Simulation summary

Within optB86b-vdW, anti-aligned bilayer PtS2 under interlayer sliding (initial stacking AbC AcB, final stacking AbC BaC) (anion sites in capitals, lowest plane first, at a biaxial strain of -2%) (remark: not checked against measurements) is found to have a τ_max for interlayer sliding of 529 MPa.